## Ru(CO)$_5$* → Ru(CO)$_4$* + CO* on Ru(0001) with 3.8 CO/nm² preadsorbed, surface cell area 1.59 nm²
rev-vdW-DF2 results
remark: this method missed its lab check on clean surfaces' barriers; the saddle is mainly another motion than the bond's breaking
energy of the transition state relative to the gas-phase reactant: -4.21 eV
energy of the transition state less that on the clean surface, both relative to the gas: 0.30 eV

## reaction Rh(EtCp)(cod)* → Rh(cod)* + (EtCp)* on Rh(211) precovered with 7.9 NH per nm², 1.78 nm² cell, cod: 1,5-cyclooctadiene
rev-vdW-DF2 results
remark: this method missed its lab check on clean surfaces' barriers; any barrier to entering the layer is left out; only an estimate, as no saddle converged
energy of the transition state relative to the gas-phase reactant: 0.12 eV

## the reaction H2O* → OH* + H* on Ir(211) precovered with 1.6 (MeCp) per nm², 1.82 nm² cell
RPBE//rev-vdW-DF2 results
remark: any barrier to entering the layer is left out
energy of the transition state relative to the gas-phase reactant: 0.39 eV

## MoO$_2$F$_2$* → MoOF$_2$* + O* on Mo(110) already carrying 10.7 × 10¹⁴ CO/cm², surface cell area 1.12 nm²
optB88-vdW//rev-vdW-DF2 results
remark: the same calculation in rev-vdW-DF2 missed its lab check on clean surfaces' barriers; the layer rearranges into a higher form than its reference, and a lower one may exist; any barrier to entering the layer is left out
energy of the transition state relative to the gas-phase reactant: -1.13 eV

## dissociation of adsorbed Mo(CO)6 into adsorbed Mo(CO)5 and CO on the Si-terminated (112) surface of tetragonal MoSi2 carrying 4.8 H atoms per nm², 1.65 nm² surface supercell
optB88-vdW//rev-vdW-DF2 results
remark: the same calculation in rev-vdW-DF2 missed its lab check on clean surfaces' barriers; any barrier to entering the layer is left out
energy of the transition state relative to the gas-phase reactant: 0.11 eV

## reaction Ni(tmeda)Cl2* → Ni(CH3N(CH2)CH2CH2N(CH3)CH3)Cl2* + H* on Al/Ni-terminated NiAl(110) precovered with 11.0 H per nm², 1.64 nm² cell, tmeda: tetramethylethylenediamine
RPBE//rev-vdW-DF2 results
remark: any barrier to entering the layer is left out; may be bound too weakly, as this method favours another spin
energy of the transition state relative to the gas-phase reactant: 1.91 eV

## reaction Ru(chd)(CO)3* → Ru(chd)(CO)2* + CO* on Al-terminated RuAl(100) precovered with 14.9 Al per nm², 1.61 nm² cell, chd: 1,3-cyclohexadiene
r²SCAN+rVV10//rev-vdW-DF2 results
remark: the same calculation in rev-vdW-DF2 missed its lab check on clean surfaces' barriers; the saddle has no imaginary mode on a rigid slab; the layer is metastable; the top lies below the separated reactants or products
energy of the transition state relative to the gas-phase reactant: -1.38 eV

## reaction Sc(MeCp)3* → Sc(cyclo[C(CH2)CHCHCHCH])(MeCp)2* + H* on Al/Sc-terminated Al3Sc(111) precovered with 6.9 H per nm², surface cell area 2.03 nm²
r²SCAN+rVV10//rev-vdW-DF2 results
remark: the same calculation in rev-vdW-DF2 missed its lab check on clean surfaces' barriers; the barrier may be too high, as the path starts above the reactants' lowest state; the search may have missed a lower arrangement of the layer; any barrier to entering the layer is left out
energy of the transition state relative to the gas-phase reactant: 0.24 eV

## reaction Cu(P(CH3)3)(Cp)* → Cu(Cp)* + P(CH3)3* on Al/Cu-terminated θ-CuAl2(101)
r²SCAN+rVV10//rev-vdW-DF2 results
remark: the same calculation in rev-vdW-DF2 missed its lab check
energy of the transition state relative to the gas-phase reactant: -1.26 eV

## elementary step RuCl4(ads) → RuCl3(ads) + Cl(ads) on CsCl-structured RuSi(110) terminated by both Ru and Si, at CH3 precoverage of 7.2 nm⁻², 0.97 nm² surface supercell
RPBE//rev-vdW-DF2 results
remark: the saddle has no imaginary mode on a rigid slab; the surface itself rearranges; the layer rearranges into a higher form than its reference, and a lower one may exist
energy of the transition state relative to the gas-phase reactant: 2.12 eV
energy of the transition state less that on the clean surface, both relative to the gas: 4.12 eV

## the reaction H2* → 2 H* on Si-terminated MnP-type RhSi(011) (axes b < a < c) precovered with 15.2 H per nm², 1.58 nm² cell
rev-vdW-DF2 results
remark: this method missed its lab check on clean surfaces' barriers; any barrier to entering the layer is left out
energy of the transition state relative to the gas-phase reactant: 0.26 eV

## Si$_2$H$_6$* dissociation into SiH$_3$SiH$_2$* and H* on Si-terminated NbSi$_2$(10$\bar{1}$2) with 6.5 preadsorbed Br atoms per nm², surface cell area 1.53 nm²
RPBE//rev-vdW-DF2 results
remark: the saddle has no imaginary mode on a rigid slab; the surface itself rearranges; any barrier to entering the layer is left out; DFT didn't follow the whole path
energy of the transition state relative to the gas-phase reactant: 1.34 eV

## dissociation of Si$_2$Cl$_6$* into SiCl$_2$SiCl$_3$* and Cl* on the Si-terminated C54 TiSi$_2$(111) surface precovered with 5.1 I atoms/nm², surface cell area 1.36 nm²
RPBE//rev-vdW-DF2 results
remark: the layer rearranges into a higher form than its reference, and a lower one may exist; only an estimate, as no saddle converged
energy of the transition state relative to the gas-phase reactant: 4.02 eV

## the reaction WF6* → WF5* + F* on Si-terminated tetragonal WSi2(112) precovered with 3.2 N(CH3)2 per nm², 1.24 nm² cell
RPBE//rev-vdW-DF2 results
remark: any barrier to entering the layer is left out
energy of the transition state relative to the gas-phase reactant: 0.69 eV